{"formula": "BaCu3Ga5", "sg": "Imm2", "xc": "r2SCAN", "crystal density [g/cm^3]": 6.94, "cohesive energy [eV per atom]": 3.27, "total DOS at the Fermi energy [per eV per atom]": 0.288}
{"formula": "AcTe2Tl", "sg": "Fm-3m", "xc": "r2SCAN+rVV10", "crystal density [g/cm^3]": 8.58, "E_hull (compound itself excluded from the hull) [meV atom⁻¹]": 86, "cohesive energy [eV per atom]": 4.04}
{"formula": "PdTaBO6", "sg": "P21/c", "xc": "r2SCAN", "crystal density [g/cm^3]": 6.91, "E_hull (compound itself excluded from the hull) [meV atom⁻¹]": 90, "cohesive energy [eV per atom]": 5.93}
{"formula": "Ba3P3Ru", "sg": "Pnma", "xc": "r2SCAN", "crystal density [g/cm^3]": 5.02, "E_hull (compound itself excluded from the hull) [meV atom⁻¹]": 214, "cohesive energy [eV per atom]": 4.21, "total DOS at the Fermi energy [per eV per atom]": 0.31}
{"formula": "GeO2Zr2", "sg": "Amm2", "xc": "r2SCAN", "crystal density [g/cm^3]": 6.64, "E_hull (compound itself excluded from the hull) [meV atom⁻¹]": 179, "cohesive energy [eV per atom]": 6.60, "total DOS at the Fermi energy [per eV per atom]": 0.14}
{"formula": "AlFe4GeSi4", "sg": "Pmma", "case": "no spin", "xc": "r2SCAN", "crystal density [g/cm^3]": 6.06, "cohesive energy [eV per atom]": 4.66, "total DOS at the Fermi energy [per eV per atom]": 0.243}
{"formula": "CuIn5Sr", "sg": "P2_1/m", "xc": "r2SCAN", "crystal density [g/cm^3]": 6.97, "E_hull (compound itself excluded from the hull) [meV atom⁻¹]": 38, "cohesive energy [eV per atom]": 2.80, "total DOS at the Fermi energy [per eV per atom]": 0.34}
{"formula": "CCrMnTi", "sg": "P4/nmm", "xc": "r2SCAN", "crystal density [g/cm^3]": 5.76, "cohesive energy [eV per atom]": 5.22, "total DOS at the Fermi energy [per eV per atom]": 0.523}
{"formula": "CuCr2S3Br", "sg": "R-3m", "xc": "r2SCAN+rVV10", "crystal density [g/cm^3]": 4.50, "E_hull (compound itself excluded from the hull) [meV atom⁻¹]": 22, "cohesive energy [eV per atom]": 4.08}
{"formula": "VMoCoAgZnSi", "sg": "P1", "xc": "r2SCAN", "crystal density [g/cm^3]": 8.42, "E_hull (compound itself excluded from the hull) [meV atom⁻¹]": 91, "cohesive energy [eV per atom]": 4.24, "total DOS at the Fermi energy [per eV per atom]": 0.50}
{"formula": "Sr16Cu8O23", "sg": "P-1", "xc": "r2SCAN+U", "crystal density [g/cm^3]": 5.43, "E_hull (compound itself excluded from the hull) [meV atom⁻¹]": 13}
{"formula": "B2CaO4", "sg": "P2_1", "measured": "B2CaO4 (calciborite, Pccn): density = 2.89 g/cm³ (calculated from X-ray cell)", "xc": "r2SCAN", "crystal density [g/cm^3]": 3.33, "E_hull (compound itself excluded from the hull) [meV atom⁻¹]": 49, "cohesive energy [eV per atom]": 6.54}
{"formula": "CoV3", "sg": "Fm-3m", "xc": "r2SCAN", "crystal density [g/cm^3]": 7.09, "cohesive energy [eV per atom]": 4.75, "total DOS at the Fermi energy [per eV per atom]": 0.73}
{"formula": "Ge3InN3", "sg": "P6_3/m", "xc": "r2SCAN", "crystal density [g/cm^3]": 5.08, "E_hull (compound itself excluded from the hull) [meV atom⁻¹]": 216, "cohesive energy [eV per atom]": 3.96, "total DOS at the Fermi energy [per eV per atom]": 0.40}
{"formula": "Cu5O4Ru", "sg": "P2_1/m", "xc": "r2SCAN", "crystal density [g/cm^3]": 6.83, "E_hull (compound itself excluded from the hull) [meV atom⁻¹]": 55, "cohesive energy [eV per atom]": 4.32, "total DOS at the Fermi energy [per eV per atom]": 0.20}
{"formula": "NaGaH4", "sg": "P21/c", "xc": "r2SCAN", "crystal density [g/cm^3]": 2.65, "E_hull (compound itself excluded from the hull) [meV atom⁻¹]": 151, "cohesive energy [eV per atom]": 2.22}